AgCdInS3 (Cm), (010) surface, 6.1 Å film by EV93 → IP 5.27 eV